When a C atom (in C8H13Pt; bonded to 3 C and Pt) of the adsorbed product of the step Pt(MeCp)Me3 → Pt(MeCp)Me2* + Me* on clean (111) surface of copper (areal coverage of 1.14 per square nanometer) is calculated with RPBE ΔSCF on r2SCAN+rVV10 geometries (remark: not checked against measurements; the product may have lower forms), the core-level C 1s binding-energy shift (relative to C bonded to 3 C and Pt in gaseous Pt(MeCp)Me3, after adding the adsorbate-free surface's work function) is -0.88 eV.
We ran PBEsol on r2SCAN+rVV10 geometries on a freestanding ($\bar{1}$11)-oriented monoclinic HfO$_2$ (P21/c) thin film with a thickness of 6 cation layers (2 H$_2$O per face per 44 Å² cell, with 2 Y substituting Hf and 1 O vacancy in the same cell, dopants in cation layer 2) (remark: not checked against measurements; sensitive to the arrangement of H) and found that its vacuum-level offset of the doped film minus that of the undoped film (dopant-side face relative to the opposite face) is -0.09 eV.
We ran HSEsol on an Al$_{Si}$-Mg$_{Si}$ pair in beta-trisilicon tetranitride in P6$_3$/m, No. 176 (ground-state structure at each charge state q) (remark: not checked against measurements) and found that its V$_{rel}$ (q = 0) is 10.4 Å3.
When the reaction AsH2* + H* → AsH* + H2(g) (elimination from an adsorbed fragment; the group's H leaves with the other site's H) at two bonded surface atoms (Ge-AsH2 and Ge-H) on otherwise H-covered Si(110) (1.25 nm² cell) is calculated with r2SCAN+rVV10 (remark: not checked against measurements), the reaction energy to the infinitely separated products, at the most favorable site found is 1.28 eV.
We ran r2SCAN+rVV10 on RuCp2 adsorbed on bare NiSi(010), in the setting Pnma, whose b is the shortest axis (0.89 intact molecules per nm²) (remark: partly dissociated, with a bond stretched by over 18%; the thin slab distorts; the surface is metastable, as it has a lower form) and found that its d$_{min}$(Ru_ads-Ni_surf) is 2.95 Å, its d$_{min}$(Ru_ads-Si_surf) is 2.34 Å, its d$_{min}$(C_ads-Ni_surf) is 2.31 Å, its d$_{min}$(C_ads-Si_surf) is 1.99 Å, its largest Ru-C bond length change, adsorbed minus free molecule is 2.247 Å and its largest change in C-C bond length on adsorption is 0.075 Å.
We ran r²SCAN on a F$_{O}$-V$_{Si}$ pair in disilicon dinitride oxide in Cmc2$_1$, No. 36 (charge -2, C1 symmetry, atom: the defect's F, with 1 Si as neighbours) and found that its ω$_E$ (stiffest axis, all other atoms clamped) is 721 cm⁻¹, its Einstein wavenumber along the intermediate principal axis (all other atoms fixed) is 231 cm⁻¹ and its ν̃_E (softest axis, all other atoms fixed) is 197 cm⁻¹.
We ran r2SCAN+rVV10 on a C atom (bonded to 3 C and Sc; one of 2 alike) of intact adsorbed Sc(MeCp)3 on α-cristobalite SiO$_2$(101) with 4.9 Q³ silanols/nm² (areal coverage of 0.61 per square nanometer) (remark: partly dissociated, with a bond stretched by over 18%) and found that its smallest bonded C–C distance is 1.41 Å, its longest C-C bond distance is 1.50 Å, its C-Sc bond distance is 2.52 Å and its height z (z = 0 at the top heavy atom of the adsorbate-free surface) is 3.5 Å.
When a Ti$_{i}$ center in gallium monoarsenide (charge +2, spin 1, about C3v symmetry, nucleus: Ga with 4 As at 2.44 to 2.49 Å, 4.7 Å from the atom with the most spin, mean of 6 alike) is calculated with PBEsol on HSE06 geometries (remark: the isotropic part lacks core polarization), the isotropic hyperfine parameter a(⁶⁹Ga) is 17.4 MHz and the axial hyperfine coupling constant b of ⁶⁹Ga (with A∥ = a + 2b) is 0.63 MHz.
We ran r2SCAN with HSE06 band edges on an Ag$_{i}$ center in Al$_7$ScN$_8$ in Cm, No. 8 (ordered alloy, at the chemical-potential limit that minimizes the defect formation energy, μ_Ag = 0 eV referenced to the element) (remark: a lower state may be missing; not converged with the cell's size; not checked against measurements) and found that its formation energy at the VBM for charge state -1 is 12.32 eV and its formation energy at the VBM for charge state -2 is 17.81 eV.
When an α-In$_2$Se$_3$-type monolayer of Al$_2$Se$_2$Te (Se-Al-Se-Al-Te from the bottom) (polar form: fourfold metal down, structure: reversed, fourfold metal up, lattice of the polar form) is calculated with DFT-LDA (remark: not checked against measurements), the E$_v$ vs. top-surface vacuum level is -5.004 eV and the conduction band edge with respect to the vacuum level above the slab is -3.178 eV.
We ran PBE0-D3(BJ)//ωB97X-D3(BJ) on the TaI$_5$···(CH$_3$)$_3$CNH$_2$ reactant complex on the gas-phase protonolysis pathway to Ta((CH$_3$)$_3$CNH)I4 + HI (calculated as a singlet) (remark: not checked against measurements) and found that its H$_{rel}$ (298 K, separated reactants as zero) is -108.9 kJ mol⁻¹.
When a Zn atom (bonded to 4 O; to 5 O without the defect; 3.33 Å from the defect) at interstitial H (charge -1; as H on metal; nearest metals In at 1.8 Å, In at 2.0 Å, Ga at 3.2 Å, Zn at 3.3 Å and Ga at 3.5 Å) in amorphous In-Ga-Zn oxide (In:Ga:Zn = 3:1:1) is calculated with HSE06 on r2SCAN geometries (remark: such values missed their lab check; a learned potential made the glass; usually not the lowest form at this charge), the C_Q(⁶⁷Zn) is -20.5 MHz.
We ran HSE on Zr on Hf's site next to interstitial O in monoclinic HfO2 in P21/c (charge +1, spin 1/2, about C1 symmetry, nucleus: O with 1 O at 1.37 Å, 2 Hf at 2.17 to 2.34 Å and 1 Zr at 2.29 Å, 1.37 Å from the atom with the most spin) (remark: this charge is never the stable one) and found that its p-orbital spin population in the atom's PAW sphere is 0.118 electrons.
When the Langmuir–Hinshelwood step H$_2$* + Cl* → HCl* + H* on Cl-precovered (8.5 Cl per nm²) Co/Si-terminated CoSi(100) (supercell area of 1.17 nm²) is calculated with rev-vdW-DF2 (remark: this method missed its lab check on clean surfaces' barriers; the surface itself rearranges; the barrier may be too high, as the path starts above the reactants' lowest state), the E$_a$ of the reverse step, with the products adsorbed apart as the reference is 1.24 eV.
When the gas-phase dissociation Cu(acac)(C2Me2) → Cu(acac) + MeC≡CMe (C2Me2: 2-butyne, acac: acetylacetonato) is calculated with ωB97M-V//ωB97X-D3(BJ) (remark: not checked against measurements), the bond dissociation energy D_0 is 1.53 eV.
When a C$_{N}$-V$_{N}$ pair in aluminium nitride (q = +1, point group Cs) is calculated with HSE06 at r2SCAN's lattice, the average distance between the defect C atom and 3 neighboring Al atoms is 1.885 Å.